{"compound": "monoclinic MoWP₂Sb₂", "space_group": "Cm, No. 8", "system": "(001)-plane biaxial strain: +1.2%", "method": "r2SCAN", "distance from tungsten to the furthest atom in its first coordination sphere [Å]": 2.837, "ε_⊥ (normal to the (001) plane) [%]": -0.853}
{"compound": "monoclinic Mo₂W₄Nb", "space_group": "Cm, No. 8", "system": "(001)-plane biaxial strain: -1.5%", "method": "r2SCAN", "distance from tungsten to the furthest atom in its first coordination sphere [Å]": 3.209, "ε_⊥ (normal to the (001) plane) [%]": 1.487}
{"compound": "MoWGe4", "space_group": "Cmmm", "system": "at 4 GPa", "method": "r2SCAN", "distance from tungsten to the furthest atom in its first coordination sphere [Å]": 2.747, "relative volume change [%]": -2.057}
{"compound": "Zr2W2N3", "space_group": "C2/m", "system": "+0.8% uniaxial strain along [100]", "method": "r2SCAN", "distance from tungsten to the furthest atom in its first coordination sphere [Å]": 2.159, "avg. transverse strain ε_T [%]": -0.236}
{"compound": "monoclinic CrNbMo₂W₂C₆", "space_group": "Cm, No. 8", "system": "(001)-plane biaxial strain: -3.6%", "method": "r2SCAN", "distance from tungsten to the furthest atom in its first coordination sphere [Å]": 2.151, "ε_⊥ (normal to the (001) plane) [%]": 2.564}
{"compound": "W2B3", "space_group": "Imm2", "system": "-0.5% biaxial strain in the (100) plane", "method": "r2SCAN", "distance from tungsten to the furthest atom in its first coordination sphere [Å]": 2.400, "ε_⊥ (normal to the (100) plane) [%]": 0.270}
{"compound": "monoclinic Mo₄WSc", "space_group": "C2/m, No. 12", "system": "+2% [001] uniaxial strain", "method": "r2SCAN", "distance from tungsten to the furthest atom in its first coordination sphere [Å]": 2.784, "avg. transverse strain ε_T [%]": -0.487}
{"compound": "monoclinic WZrS₃Se", "space_group": "Pm, No. 6", "system": "+1.5% [001] uniaxial strain", "method": "r²SCAN+rVV10", "distance from tungsten to the furthest atom in its first coordination sphere [Å]": 2.564, "avg. transverse strain ε_T [%]": -0.295}
{"compound": "orthorhombic ordered W₀.₇₅Mo₀.₂₅O₃", "space_group": "Pmm2, No. 25", "system": "external pressure of 12 GPa", "method": "r2SCAN", "distance from tungsten to the furthest atom in its first coordination sphere [Å]": 1.874, "relative volume change [%]": -5.968}
{"compound": "WIrO4", "space_group": "Cmmm", "system": "+1% biaxial strain in the (100) plane", "method": "r2SCAN", "distance from tungsten to the furthest atom in its first coordination sphere [Å]": 2.027, "ε_⊥ (normal to the (100) plane) [%]": -0.516}
{"compound": "orthorhombic Pt₄Ru₄Mo₄W₃Ta", "space_group": "Immm, No. 71", "system": "(001)-plane biaxial strain: -3%", "method": "r2SCAN", "distance from tungsten to the furthest atom in its first coordination sphere [Å]": 2.778, "ε_⊥ (normal to the (001) plane) [%]": 2.771}
{"compound": "monoclinic WMg₃N₄", "space_group": "C2/m, No. 12", "system": "(001)-plane biaxial strain: +1%", "method": "HSE06", "distance from tungsten to the furthest atom in its first coordination sphere [Å]": 1.888, "ε_⊥ (normal to the (001) plane) [%]": -0.923}